the TiN/HfO2 (2.4 nm)/SiO2 (0.5 nm) stack with 1 Al and 2 Zr in the cap plane, 3 vacancies in the oxygen plane, 4 vacancies in the contact plane and 3 O in the second plane was studied in drift-diffusion with the PBEsol/HSE06 barrier, where its VGS(th) equals -0.325 V and its channel sheet charge density equals 18.0 10¹²/cm².